Calculated properties

tetragonal MgHgSe₂ (space group I4̄2d), temperature: 300, mass of: Hg, mass: 69.7
functional: Boltzmann equation in r2SCAN, with Hg's mass set to 69.7
coherence fraction κC/(κP + κC) at 300 K from r2SCAN BTE calculations with one element's mass modified: 10.39 %
four-phonon contribution to the total scattering rate of heat-carrying phonons at 300 K with one element's mass modified (BTE, r2SCAN): 35.0 %
Λ50 at 300 K (phonon BTE, r2SCAN, mass of one element changed): 24.0 nm
BTE-calculated LTC along the a axis at 300 K using r2SCAN with one element assigned a different mass: 1.38 W/mK
κL along b at 300 K (r2SCAN, phonon BTE, modified mass for one element): 1.38 W/mK
κL along c at 300 K (r2SCAN BTE, mass of one atomic species changed): 1.42 W/mK

2H-GaS, temperature: 300, mass of: S, mass: 79.0
functional: Boltzmann equation in r2SCAN+rVV10, with S's mass set to 79
coherence fraction κC/(κP + κC) at 300 K from r2SCAN BTE calculations with one element's mass modified: 0.16 %
four-phonon contribution to the total scattering rate of heat-carrying phonons at 300 K with one element's mass modified (BTE, r2SCAN): 11.5 %
Λ50 at 300 K (phonon BTE, r2SCAN, mass of one element changed): 119.4 nm
BTE-calculated LTC along the a axis at 300 K using r2SCAN with one element assigned a different mass: 34.21 W/mK
κL along b at 300 K (r2SCAN, phonon BTE, modified mass for one element): 34.21 W/mK
κL along c at 300 K (r2SCAN BTE, mass of one atomic species changed): 2.17 W/mK

tetragonal Cd₂SnSiP₄ (space group I4̄), temperature: 300, mass of: Cd, mass: 200.6
functional: Boltzmann equation in r2SCAN, with Cd's mass set to 200.6
coherence fraction κC/(κP + κC) at 300 K from r2SCAN BTE calculations with one element's mass modified: 0.41 %
four-phonon contribution to the total scattering rate of heat-carrying phonons at 300 K with one element's mass modified (BTE, r2SCAN): 14.3 %
Λ50 at 300 K (phonon BTE, r2SCAN, mass of one element changed): 424.5 nm
BTE-calculated LTC along the a axis at 300 K using r2SCAN with one element assigned a different mass: 9.54 W/mK
κL along b at 300 K (r2SCAN, phonon BTE, modified mass for one element): 9.54 W/mK
κL along c at 300 K (r2SCAN BTE, mass of one atomic species changed): 8.39 W/mK

NbI3Cl (space group C2/m), temperature: 300, mass of: Cl, mass: 126.9
functional: Boltzmann equation in r2SCAN+rVV10, with Cl's mass set to 126.9
coherence fraction κC/(κP + κC) at 300 K from r2SCAN BTE calculations with one element's mass modified: 5.93 %
four-phonon contribution to the total scattering rate of heat-carrying phonons at 300 K with one element's mass modified (BTE, r2SCAN): 13.4 %
Λ50 at 300 K (phonon BTE, r2SCAN, mass of one element changed): 14.7 nm
BTE-calculated LTC along the a axis at 300 K using r2SCAN with one element assigned a different mass: 0.46 W/mK
κL along b at 300 K (r2SCAN, phonon BTE, modified mass for one element): 3.08 W/mK
κL along c at 300 K (r2SCAN BTE, mass of one atomic species changed): 0.58 W/mK